crystal, system, method, remark, result
the aqueous equilibrium [SbCl(OH)3]⁻ + Cl⁻ + H⁺ ⇌ [SbCl2(OH)2]⁻ + H2O, -, ωB97M-V/SMD//B3LYP-D4 with 12 explicit outer waters plus a DLPNO-CCSD(T) correction found without them, "not checked against measurements, and ωB97M-V/SMD's mean absolute error on binding constants is 1.8 log units", log10 of the equilibrium constant at 25 °C 3.5
amorphous In-Ga-Zn oxide (In:Ga:Zn = 4:2:3), "In atom (bonded to 6 O; 3.67 Å from the defect) at interstitial H (charge -1; as H on metal; nearest metals Zn at 1.6 Å, In at 2.1 Å, In at 2.9 Å, In at 3.0 Å and In at 3.1 Å)", HSE06 on r²SCAN geometries, "such values missed their lab check, which had only other elements; a learned potential made the glass; usually not the lowest form at this charge", quadrupole coupling C_Q of ¹¹⁵In -182 MHz
adsorbate-free Ir(111), "I atom (in I2Ti; bonded to Ti, and to Ir of the surface; one of 2 alike) of reacted TiI4 (split into I2Ti (on Ir) and 2 × I (on Ir)), surface concentration Γ = 0.98 nm⁻²", RPBE ΔSCF on r²SCAN+rVV10 geometries, "its lab check passed, but had no case like this; other products may be lower", "core-level I 3d5/2 binding energy (from the Fermi level, calibrated to one measured line) 619.55 eV"
hydroxylated m-ZrO2(-111) with 4.5 bridging OH/nm², "H2 adsorbed on a full inhibitor layer of (dimethylamino)trimethylsilane (bound by SiMe3(NMe2) + H* → SiC3H9* + C2H7N; 3.0 per nm²), lateral cell area: 1.33 nm²", HSE06-D3(BJ)//r²SCAN+rVV10, r2SCAN+rVV10 missed its lab check on layers' densities and losses, molecular adsorption energy (negative if bound) -0.05 eV